Computed values

Compound  Functional  Remark  Result
the gas-phase reaction RuF3 → RuF2 + F  PBE0-D3(BJ)  not checked against measurements; spin-orbit coupling is treated only roughly  reaction enthalpy for bond cleavage at 298 K 310.9 kJ mol⁻¹; reaction entropy at 298 K and 1 bar 107 J/(mol K)
gas-phase reaction TaFCl4 → TaFCl3 + Cl  ωB97M(2)//PBE0-D3(BJ)  -  reaction enthalpy for bond cleavage at 298 K 373.8 kJ mol⁻¹
gas-phase reaction SiCl3(OMe) → SiCl2(OMe) + Cl  ωB97M-V//PBE0-D3(BJ)  -  reaction enthalpy for bond cleavage at 298 K 477.2 kJ mol⁻¹; reaction free energy at 298 K and 1 bar 433 kJ mol⁻¹; reaction free energy at 500 K and 1 bar 402 kJ mol⁻¹; reaction free energy at 700 K and 1 bar 372 kJ mol⁻¹
gas-phase reaction TaMe2 → TaMe + Me  CCSD(T)//PBE0-D3(BJ)  a ground state's spin is unsure  reaction enthalpy for bond cleavage at 298 K 293.8 kJ mol⁻¹